compound & space group & theory & result \\
\hline
BaFe₂As₂ & #139 & DFT (r2SCAN) & rms displacement along one axis at 0 K (Ba) 0.041 Å; rms displacement along one axis at 0 K (Fe) 0.045 Å; rms displacement along one axis at 0 K (As) 0.042 Å \\
AuIn5S8 & F-43m & DFT (r2SCAN) & rms displacement along one axis at 0 K (Au) 0.053 Å; rms displacement along one axis at 0 K (In) 0.042 Å; rms displacement along one axis at 0 K (S) 0.052 Å \\
CaPtF6 & R-3 & DFT (r2SCAN) & rms displacement along one axis at 0 K (Ca) 0.052 Å; rms displacement along one axis at 0 K (Pt) 0.034 Å; rms displacement along one axis at 0 K (F) 0.070 Å \\
KCdAu₃(CN)₆ & #149 & DFT (r2SCAN) & rms displacement along one axis at 0 K (K) 0.069 Å; rms displacement along one axis at 0 K (Cd) 0.045 Å; rms displacement along one axis at 0 K (Au) 0.046 Å; rms displacement along one axis at 0 K (C) 0.072 Å; rms displacement along one axis at 0 K (N) 0.080 Å \\
Tl6TeO6 & R-3 & DFT (r2SCAN) & rms displacement along one axis at 0 K (Tl) 0.043 Å; rms displacement along one axis at 0 K (Te) 0.034 Å; rms displacement along one axis at 0 K (O) 0.065 Å \\
V23C6 & Fm-3m & DFT (r2SCAN) & rms displacement along one axis at 0 K (V) 0.039 Å; rms displacement along one axis at 0 K (C) 0.054 Å \\
NaBrO₃ & #198 & DFT (r2SCAN) & rms displacement along one axis at 0 K (Na) 0.070 Å; rms displacement along one axis at 0 K (Br) 0.043 Å; rms displacement along one axis at 0 K (O) 0.071 Å \\
monoclinic SnF₂ & - & DFT (r2SCAN) & rms displacement along one axis at 0 K (Sn) 0.045 Å; rms displacement along one axis at 0 K (F) 0.079 Å \\
Cu₂AlSe₂S & #9 & DFT (r2SCAN) & rms displacement along one axis at 0 K (Cu) 0.050 Å; rms displacement along one axis at 0 K (Al) 0.053 Å; rms displacement along one axis at 0 K (Se) 0.043 Å; rms displacement along one axis at 0 K (S) 0.050 Å \\
3R-CuGaO₂ & - & DFT (r2SCAN) & rms displacement along one axis at 0 K (Cu) 0.047 Å; rms displacement along one axis at 0 K (Ga) 0.036 Å; rms displacement along one axis at 0 K (O) 0.050 Å \\
SrMnAsF & #129 & DFT (r2SCAN) & rms displacement along one axis at 0 K (Sr) 0.042 Å; rms displacement along one axis at 0 K (Mn) 0.046 Å; rms displacement along one axis at 0 K (As) 0.042 Å; rms displacement along one axis at 0 K (F) 0.062 Å \\
NbPd₂ & #71 & DFT (r2SCAN) & rms displacement along one axis at 0 K (Nb) 0.035 Å; rms displacement along one axis at 0 K (Pd) 0.035 Å \\
Nb2CAs MAX phase & P63/mmc & DFT (r2SCAN) & rms displacement along one axis at 0 K (Nb) 0.032 Å; rms displacement along one axis at 0 K (C) 0.053 Å; rms displacement along one axis at 0 K (As) 0.035 Å \\
CrB-type CaSi & - & DFT (r2SCAN) & rms displacement along one axis at 0 K (Ca) 0.051 Å; rms displacement along one axis at 0 K (Si) 0.053 Å \\
GeSbTe₃ & #148 & r2SCAN+rVV10 & rms displacement along one axis at 0 K (Ge) 0.045 Å; rms displacement along one axis at 0 K (Sb) 0.045 Å; rms displacement along one axis at 0 K (Te) 0.044 Å \\
monoclinic double perovskite Sr₂HoNbO₆ & - & DFT (r2SCAN) & rms displacement along one axis at 0 K (Sr) 0.042 Å; rms displacement along one axis at 0 K (Ho) 0.029 Å; rms displacement along one axis at 0 K (Nb) 0.031 Å; rms displacement along one axis at 0 K (O) 0.060 Å \\
P2O5 & Fdd2 & DFT (r2SCAN) & rms displacement along one axis at 0 K (P) 0.043 Å; rms displacement along one axis at 0 K (O) 0.062 Å \\
LaZn₅ & #191 & DFT (r2SCAN) & rms displacement along one axis at 0 K (La) 0.037 Å; rms displacement along one axis at 0 K (Zn) 0.048 Å \\
spinel ZnFe₂O₄ & - & r2SCAN+U & rms displacement along one axis at 0 K (Zn) 0.040 Å; rms displacement along one axis at 0 K (Fe) 0.039 Å; rms displacement along one axis at 0 K (O) 0.052 Å \\
Y₂SiO₅ & #14 & DFT (r2SCAN) & rms displacement along one axis at 0 K (Y) 0.035 Å; rms displacement along one axis at 0 K (Si) 0.040 Å; rms displacement along one axis at 0 K (O) 0.056 Å \\
ZnIr₂S₄ & #227 & DFT (r2SCAN) & rms displacement along one axis at 0 K (Zn) 0.045 Å; rms displacement along one axis at 0 K (Ir) 0.026 Å; rms displacement along one axis at 0 K (S) 0.043 Å \\
Tl₂B₁₂H₁₂ & #202 & DFT (r2SCAN) & rms displacement along one axis at 0 K (Tl) 0.051 Å; rms displacement along one axis at 0 K (B) 0.068 Å; rms displacement along one axis at 0 K (H) 0.141 Å \\
GaS & #166 & r2SCAN+rVV10 & rms displacement along one axis at 0 K (Ga) 0.044 Å; rms displacement along one axis at 0 K (S) 0.051 Å \\
monoclinic Gd₂MoO₆ & - & DFT (r2SCAN) & rms displacement along one axis at 0 K (Gd) 0.031 Å; rms displacement along one axis at 0 K (Mo) 0.033 Å; rms displacement along one axis at 0 K (O) 0.057 Å \\
GeV₄Se₄S₄ & #216 & DFT (r2SCAN) & rms displacement along one axis at 0 K (Ge) 0.039 Å; rms displacement along one axis at 0 K (V) 0.044 Å; rms displacement along one axis at 0 K (Se) 0.040 Å; rms displacement along one axis at 0 K (S) 0.050 Å \\
BaRh(PO₄)₂ & #12 & DFT (r2SCAN) & rms displacement along one axis at 0 K (Ba) 0.041 Å; rms displacement along one axis at 0 K (Rh) 0.031 Å; rms displacement along one axis at 0 K (P) 0.040 Å; rms displacement along one axis at 0 K (O) 0.059 Å \\
Ti₆O & #163 & DFT (r2SCAN) & rms displacement along one axis at 0 K (Ti) 0.042 Å; rms displacement along one axis at 0 K (O) 0.051 Å \\
Na₂PtSe₂ & #36 & DFT (r2SCAN) & rms displacement along one axis at 0 K (Na) 0.077 Å; rms displacement along one axis at 0 K (Pt) 0.033 Å; rms displacement along one axis at 0 K (Se) 0.044 Å \\
Cu3SbSe4 & P-43m & DFT (r2SCAN) & rms displacement along one axis at 0 K (Cu) 0.053 Å; rms displacement along one axis at 0 K (Sb) 0.039 Å; rms displacement along one axis at 0 K (Se) 0.045 Å \\
Cu₂BS₃ & #9 & DFT (r2SCAN) & rms displacement along one axis at 0 K (Cu) 0.047 Å; rms displacement along one axis at 0 K (B) 0.059 Å; rms displacement along one axis at 0 K (S) 0.046 Å \\
K₂Bi₈Se₁₃ & #12 & r2SCAN+rVV10 & rms displacement along one axis at 0 K (K) 0.067 Å; rms displacement along one axis at 0 K (Bi) 0.038 Å; rms displacement along one axis at 0 K (Se) 0.046 Å \\
Nb3AsTe3 & P63/m & DFT (r2SCAN) & rms displacement along one axis at 0 K (Nb) 0.036 Å; rms displacement along one axis at 0 K (As) 0.036 Å; rms displacement along one axis at 0 K (Te) 0.035 Å \\